Calculated properties

Within r2SCAN+rVV10, BaTaF7 [No. 205] is found to have a total magnetic moment per atom of 0.0 Bohr magnetons per atom.
Within GGA-PBEsol, Y17Zr20N40 [R-3m] is found to have a formation energy per atom of -1.8 eV per atom.
Within r²SCAN, CaRhSn [Pnma] is found to have a volume of 22 Å3/atom.
Within r²SCAN, ThMnNi4 [No. 65] is found to have a site magnetic moment (max.) of 3.49 μ_B, a saturation magnetisation μ_0M_s of 0.62 T, a modulus of the electron spin polarization P(E_F) of 29 % and an energetic preference for ferromagnetism over the lowest-lying alternative ordering of 63 meV per magnetic atom.